## gaseous CH2OMe, name: methoxymethyl radical
ωB97M-V//ωB97X-D3(BJ) results
O 2p share of the extra electron's orbital in the rearranged anion: 80 %
H 1s share of the extra electron's orbital in the rearranged anion: 16 %
root-mean-square radius of the extra electron's orbital in the rearranged anion: 1.3 Å